DFT results

1. hematite (diiron trioxide), at 2.5 GPa: DFT-r2SCAN (remark: doubtful: the run may have ended in a false, metastable or unconverged electronic or spin state) magnetic moment per atom 0.40 μ_B/atom [lab value: Fe2O3 (α (hematite), R-3c) at ambient pressure: saturation moment per atom = 0.002 μB (in a saturating field, along perpendicular to [111], weak ferromagnetic moment of canted antiferromagnet)]
2. Ni₃Pd₃Fe₂ (Pmmm), (001)-plane biaxial strain: -2%: HISS magnetic moment per atom 1.25 μ_B/atom
3. MnKFrF₅ (Pmmm), shear strain of +1.8% between the [001] and [100] directions: M05-2X magnetic moment per atom 0.00 μ_B/atom
4. HgCuF₅ (C2/m): DFT-r2SCAN magnetic moment per atom 0.24 μ_B/atom